| Crystal | Symmetry | Case | Functional | Remark | Surface formation energy [J/m^2] |
|---|---|---|---|---|---|
| Pt₂In₃ (101̄0) surface | P3̄m1, #164 | film 7.9 angstroms in thickness | r²SCAN | - | 1.24 |
| Ga₆P₅As (101̄0) surface | P31m, #157 | film 11.6 angstroms in thickness | r²SCAN | - | 0.80 |
| MgZr₃ (100) surface | Pmmn, #59 | film 10.3 angstroms in thickness | r2SCAN+SOC | - | 1.52 |
| Hf4C2AsS | P-6m2 | (11-20) surface, 6.7 Å film | r²SCAN | - | 2.35 |
| AgInBi | F-43m | (110) surface, 7.2 Å film | r²SCAN | - | 0.42 |
| Ir8Co | I4/mmm | (100) surface, 12.1 Å film | MACE-MPA-0 (machine-learned potential) | - | 2.92 |
| trirutile-type NiSb₂O₆ (100) surface | - | film 9.3 angstroms in thickness | r²SCAN | - | 1.48 |
| Zr3RuZn2 | P-3m1 | (10-10) surface, 15.9 Å film | PBEsol | - | 1.82 |
| ZrTiAg (100) surface | I4mm, #107 | film 9.3 angstroms in thickness | PET-OMat-S (machine-learned potential) | - | 1.65 |
| Mg₂NiAg (110) surface | P4/mmm, #123 | film 19.5 angstroms in thickness | PBEsol | - | 1.16 |
| Hf₂VC₃ (110) surface | I4/mmm, #139 | film 4.5 angstroms in thickness | SevenNet-0 (machine-learned potential) | - | 1.30 |
| Sr4Te3 | R-3m | (11-20) surface, 11.5 Å film | HSE06 | doubtful: it includes the strain energy of another functional's geometry | 0.53 |